Calculated properties

Compound, Symmetry, System, Method, Result
Li3SbS4, I4/mmm, -, DFT-PBEsol, volume 17.2 Å3/atom
double perovskite Cs2NaBiBr6, -, -, WC, reciprocal of the direction-averaged inverse hole effective mass 1.847 m0
Hf2SnS4Se2, P3m1, "(0001) biaxial strain, ε = +1.5%", TASK, absorption edge at α = 10 μm⁻¹ 2.734 eV; power reflection coefficient at 589 nm 23.88 %; refractive index at a wavelength of 589 nm 2.912; extinction coefficient at 589 nm 0.005; refractive index at a wavelength of 193 nm 2.430; extinction coefficient at 193 nm 1.728
YRu2Hg3, P6/mmm, lattice parameters set to YRu2Zn3 values, DFT-r2SCAN, magnetization M 0.27 μ_B/atom
Co3Mn, P-6m2, on the lattice of Co3Pt, r²SCAN+rVV10, calculated band gap 0.00 eV
B2 NiMn, -, [001] axis strained uniaxially by +2%, DFT-PBEsol, calculated density 7.974 g cm⁻³; mean distance to the closest neighbouring atom 2.487 Å; shortest Mn nearest-neighbour distance 2.487 Å; maximum first-shell bond length around manganese 2.487 Å; mean lateral strain ε_lat -0.908 %
CePt2Al3, P6/mmm, -, DFT-r2SCAN, electronic density of states near the Fermi level (within about 0.2 eV) 0.896 states/eV per atom
RuIr2Si2, P-3m1, -, DFT-r2SCAN, lowest optical-branch frequency at the BZ center (negative for an imaginary mode) 125.5 cm^-1